Simulation summary

PBEsol predicts that a stepped Pt(100) surface with a single In adatom at a close-packed step (remark: the same calculation in r2SCAN+rVV10 missed its lab check on barriers) has an E_a for hopping on the upper terrace of 0.624 eV, a migration barrier along the step bottom, by hopping of 0.419 eV, a step-descent barrier by hopping, from the upper step edge of 0.710 eV, a step-edge (Ehrlich–Schwoebel) barrier for interlayer hopping, descent saddle minus terrace saddle of 0.170 eV, an exchange barrier for interlayer transport down the step, measured from the upper-edge site of 1.038 eV and an additional step-edge barrier for exchange descent, taken as descent saddle energy minus terrace saddle energy of 0.498 eV. PBE0-D3(BJ) on r²SCAN+rVV10 geometries predicts that one He atom in SnO₂ (amorphous) (deepest energy well in a single cell, centered 2.41 Å from the closest atom of the undisturbed matrix, with a closest contact of 2.47 Å between He and O) (remark: not checked against measurements; a learned potential made the glass) has a ΔE_sol (free gas → dissolved state, negative if exothermic) of 0.13 eV. LDA predicts that tetragonal P42/nmc Hf₀.₅Zr₀.₅O₂ with Al and V substituting 9.38% and 9.38% of the cations, respectively (0 GPa, Hf₁₃Zr₁₃Al₃V₃O₆₄ quasirandom supercell, single configuration) (remark: not checked against measurements; the tetragonal cell is distorted, and is tetragonal only on average) has a shortest pseudocubic lattice parameter of 4.976 Å, a length of the middle pseudocubic axis of 4.984 Å and a longest cell edge in the pseudocubic setting of 5.172 Å. PBEsol on HSE06 geometries predicts that Pt on Si's site in 3C-SiC in F-43m (3C polytype, charge 0, spin 1, about Cs symmetry, nucleus: Si with 4 C at 1.84 to 1.88 Å, 3.13 Å from the atom with the most spin) (remark: the ground state is unsure; the isotropic part lacks core polarization) has a ²⁹Si isotropic hf coupling (A_xx + A_yy + A_zz)/3 of 1.13 MHz and an anisotropic HF interaction constant b for ²⁹Si (defined by A∥ = a + 2b) of 0.07 MHz. r²SCAN+rVV10 with HSE06 band edges gives a Pt interstitial defect in rock-salt lead monoselenide in Fm-3m (best-case growth conditions for incorporation, μ_Pt = -0.03 eV with the elemental standard state as zero) (remark: a lower state may be missing; not checked against measurements) a formation energy E_f of the defect with charge 0 for a Fermi level at the top of the valence band of 1.25 eV and a formation energy (E_F = E_g/2) of 1.25 eV. DD-r²SCAN gives F substituting for O in A-lanthanum sesquioxide (at the O site with 6 La neighbors (average distance 2.73 Å), spin moment 0 μB in the +1 charge state and 1 μB in the 0 charge state) (remark: the host itself traps this carrier about as well) a donor level (+1/0) above E_v of 5.52 eV and a donor level (+1/0) below E_c of 0.51 eV. HSE06 ΔSCF on r²SCAN+rVV10 geometries predicts that a C atom (in C2H6In; bonded to 3 H and In; one of 2 alike) of the adsorbed product of the step O-H* + InMe3 → O-InMe2* + CH4 on OH/H-terminated GaAs(110) (one OH on each top-layer Ga, one H on each top-layer As) (surface coverage 0.74 nm⁻²) (remark: its lab check passed, but had no case like this; the surface is metastable, as it has a lower form; the product may have lower forms) has a C 1s BE (vs. E_vac of the adsorbate-free surface, one-point calibration to experiment) of 288.27 eV. HISS + one-dimensional multiphonon theory with HSE06 coupling predicts that the F–vacancy complex (F(O)–V(O)) in quartz (silicon(IV) oxide) in P3₂21 (total spin moment of 0 μB in the +1 charge state and 1 μB in the 0 charge state) (remark: one vibration describes it poorly; from an extrapolated curve; near or past the s-wave limit, so it only shows fast capture; depends on where the coupling is taken; such values missed their lab check badly, and real capture can be far faster) has an electron-capture cross section of the +1 charge state at 300 K, direct multiphonon process of 1.4e-13 cm². PBEsol ΔSCF on r²SCAN+rVV10 geometries gives a C atom (in C6H18N3Zr; bonded to 3 H and N; one of 6 alike) of reacted Zr(NMe2)4 (split into C6H18FN3Zr (with F from the slab, with no bond to the surface) and C2H6N (on Si)) on β-Si3N4(0001) with 6.0 F and 6.0 NH per nm² (coverage 0.67 per nm²) (remark: not checked against measurements; other products may be lower) a ΔE_B(C 1s) referenced to the mean of 8 C atoms bonded to 3 H and N in gas-phase TDMAZ of 0.04 eV. r²SCAN with half a core hole predicts that an O atom (neighbours Ga at 1.82 Å (which has 4 O), Ga at 1.83 Å (4 O), In at 2.11 Å (6 O)) in amorphous oxide with a metal composition of In:Ga:Zn = 3:2:1 (quenched, defect-free, sample ID 4, 1 eV broadening applied, energy calibrant: measured ZnO peak) (remark: such values missed their lab check; a learned potential made the glass) has an oxygen K-edge XAS onset (0.25 Mb cross-section threshold) of 532.44 eV, an O K-edge XAS centroid (528–548 eV) of 539.49 eV, an O K-edge XAS peak position (1st of 4 peaks) of 534.4 eV, an energy of the 2nd of 4 peaks in the O K-edge XANES of 537.8 eV, an O K-edge photoabsorption peak location (no. 3 of 4) of 541.1 eV and an O K-edge XAS peak position (4th of 4 peaks) of 546.5 eV. rev-vdW-DF2 predicts that H₂ on the (111) surface of iridium precovered with 7.8 CO species per nm² (slab cell with a surface area of 1.03 nm²) has a r(H–H) within the adsorbate of 0.75 Å. r²SCAN (VASP) predicts that Si-site O at the (111) ESF in elemental silicon in Fd-3m (charge state 0, relative to its bulk site) (remark: not checked against measurements) has an E_site at d = 1.2 Å from the fault center (cubic layer) of -0.002 eV, a site energy at 2.0 Å from the fault center (hexagonal stacking) of 0.037 eV, a site energy at 4.3 Å from the fault center (hexagonal stacking) of 0.039 eV, an E_site at d = 5.1 Å from the fault center (cubic layer) of -0.033 eV and an E_site at d = 13.8 Å from the fault center (cubic layer) of 0.001 eV. transition-state theory on rev-vdW-DF2//r²SCAN+rVV10 predicts that the etch step (*Ge)2(*GeH)Ge(CH3) + H2O(g) → (*Ge)2Ge(CH3)(OH) + *GeH2 (H2O breaking the Ge-Ge dimer bond) on (100) germanium with a 2×1 dimer reconstruction and every dimer atom singly H-terminated (A_cell = 1.28 nm²) (remark: r2SCAN+rVV10 missed its lab check on barriers) has a base-10 logarithm of the reaction rate in s⁻¹ per unoccupied site, starting from the gaseous reactant at 1 Torr and 25 °C of -15.6, a base-10 logarithm of the reaction rate in s⁻¹ per unoccupied site, starting from the gaseous reactant at 1 Torr and 250 °C of -7.8, a base-10 logarithm of the reaction rate in s⁻¹ per unoccupied site, starting from the gaseous reactant at 1 Torr and 600 °C of -3.6, a log10 of the rate constant in s⁻¹ for reaction from the adsorbed state at 25 °C of -9.5 and a log10 of the rate constant in s⁻¹ for reaction from the adsorbed state at 250 °C of -0.7. transition-state theory with Eckart tunneling on PW6B95-D3(BJ)//ωB97X-D3(BJ) gives the formation of PtH(SiHCl₂)(CH₃)₂(CO)₂ from Pt(CH₃)₂(CO)₂ and SiH₂Cl₂ by gas-phase oxidative addition (remark: the same calculation in ωB97M-V missed its lab check on rates; may be far slower at low pressure) a log₁₀ of the second-order rate constant (cm³ molecule⁻¹ s⁻¹) in the infinite-pressure limit at 100 °C of -26.9, a log₁₀ of the second-order rate constant (cm³ molecule⁻¹ s⁻¹) in the infinite-pressure limit at 200 °C of -24.5, a log₁₀ of the second-order rate constant (cm³ molecule⁻¹ s⁻¹) in the infinite-pressure limit at 300 °C of -22.9 and a log₁₀ of the second-order rate constant (cm³ molecule⁻¹ s⁻¹) in the infinite-pressure limit at 400 °C of -21.7. HISS predicts that an O vacancy with added Cl near the interface of monoclinic HfO2(001) on amorphous SiO2 (0.2 Å into the monoclinic HfO2 from interface 1) (remark: one site in one model; the defect moves or rebonds away from this site; includes a wider rearrangement of the stack; its depth differs with its charge; not checked against measurements) has a binding energy E_b referenced to an isolated Cl atom, positive for a bound state, with the defect charge unchanged at +1 of 4.80 eV, a binding energy E_b referenced to an isolated Cl atom, positive for a bound state, with the defect charge unchanged at 0 of 2.65 eV, a binding energy E_b referenced to an isolated Cl atom, positive for a bound state, with the defect charge unchanged at -1 of 3.98 eV, a binding energy (positive if bound) relative to a free Cl atom (Fermi level at the VBM of monoclinic HfO2) of -2.27 eV, a binding energy (positive if bound) relative to a free Cl atom (Fermi level at mid-gap of monoclinic HfO2) of 0.98 eV and a binding energy (positive if bound) relative to a free Cl atom (Fermi level at the CBM of monoclinic HfO2) of 3.76 eV. HISS predicts that the N–vacancy complex (N(O)–V(Zn)) in wurtzite zinc monoxide in P6₃mc (net spin moment: 1 μB for charge 0, 2 μB for charge -1, metastable defect configuration for charge 0) (remark: one charge is never the lowest (negative U); may be a broken-symmetry spin state; such values missed their lab check) has an E_em^vert (e⁻ capture, initial q = 0) of 1.12 eV, a vertical optical transition energy for electron ionization at q = -1 of 3.12 eV, a vertical emission energy for radiative hole capture at charge state -1 of 0.34 eV and a vertical optical transition energy for hole ionization at q = 0 of 2.34 eV. rev-vdW-DF2 predicts that AlH(CH₃)₂* on RuAl(100) (Al-terminated) with 5.6 Cl per nm² pre-adsorbed (slab cell with a surface area of 1.07 nm²) (remark: this method missed its lab check on clean surfaces; the search may have missed a lower arrangement of the layer) has an E_ad (negative = bound) of -2.33 eV and a change in adsorption energy relative to the clean surface (positive = weaker binding) of -0.33 eV. DD-PBE0 on HSE06 geometries gives the Sc–Li complex (Sc(Hf)–Liᵢ) in m-hafnium(IV) oxide (charge +1, spin 1/2, about C1 symmetry, nucleus: Sc with 7 O at 2.04 to 2.27 Å and 1 Li at 2.43 Å, part of the defect, 2.19 Å from the atom with the most spin) (remark: transition-metal guests' couplings missed their lab check) an a_iso(⁴⁵Sc) of -9.46 MHz and an axial ⁴⁵Sc HFC parameter b (A_∥ = A_iso + 2b) of 0.52 MHz. r2SCAN gives an In atom (bonded to 6 O; 3.49 Å from the defect) at an O vacancy holding two H (charge 0; as two H on metals; the missing O was bonded to 3 In; nearest metals In at 2.2 Å, In at 2.3 Å, In at 2.4 Å, In at 3.2 Å and In at 3.2 Å) in a-In₂O₃ (remark: such values missed their lab check, which had only other elements; a learned potential made the glass) a C_Q(¹¹⁵In) of 91 MHz and a quadrupole asymmetry parameter η of 0.74. ωB97M-V/SMD//B3LYP-D4 with no outer waters and a literature proton hydration energy predicts that the acid dissociation [TiCl(H₂O)₅]²⁺ ⇌ [TiCl(OH)(H₂O)₄]⁺ + H⁺ in water (remark: this method missed its lab check; the method's mean absolute error on like measurements is 4.1 log units) has a −log K_a at 25 °C of -4.1 and a ΔG°_rxn(25 °C) of -23.6 kJ mol⁻¹. r²SCAN on HSE06 geometries gives Ag substituting for Mg in B1 magnesium monoxide (charge +2, spin 1/2, about D4h symmetry, nucleus: Ag with 6 O at 2.02 to 2.17 Å, part of the defect and with the most spin) (remark: transition-metal guests' couplings missed their lab check; the orbital term is left out, and may be large) a b(¹⁰⁷Ag) (A∥ = a + 2b) of -21.1 MHz. r²SCAN+rVV10//rev-vdW-DF2 gives the deposition of one formula unit of solid HfSi from one HfI₄(g) and 5 SiHCl₃(g), releasing 4 SiCl₃I(g), H₂(g) and 3 HCl(g) (remark: this method missed its lab check, putting depositions too far uphill) an electronic energy of reaction of 3.48 eV, a Gibbs free energy of reaction at 200 °C and 1 bar partial pressure of each gas of 2.40 eV, a Gibbs free energy of reaction at 300 °C and 1 bar partial pressure of each gas of 2.19 eV and a Gibbs free energy of reaction at 400 °C and 1 bar partial pressure of each gas of 1.98 eV. G0W0 from r²SCAN + r²SCAN relaxation energies predicts that Rh substituting for Ti in ordered PbZr₀.₅Ti₀.₅O₃ in R3m (remark: less sure for a partly filled d or f shell; the host's gap is unsure; not converged with the cell's size; not checked against measurements) has an acceptor level (0/-1) above E_v of 1.33 eV. r²SCAN+rVV10 predicts that the band of the antisymmetric N-C stretch of CH3 bonded to N (mixed with the rock of CH3 bonded to N; the higher in wavenumber of 2 such; 2 modes per cell) at the reacting site after the step Hf(NMe2)4 → Hf(NMe2)3* + NMe2* on uncovered GaN(10-10) (1.0 nm² per periodic cell) (remark: the product may have lower forms) has an intensity-weighted average harmonic wavenumber of 1141 cm⁻¹.